DFT results

Compound; System; Functional; Remark; Normal stress σn (ε = 15%) [GPa]
substitutionally Si-doped Σ5 (310)[001] symmetric tilt GB in fcc Cu; one Si per 0.20 nm² of grain boundary, 0 K tensile test along the boundary normal without Poisson contraction, 40-site bicrystal, smallest width 3.6 Å, boundary separation 12 Å, strain referenced to the pristine bicrystal length, tensile positive; PBEsol; not fully relaxed; 11.1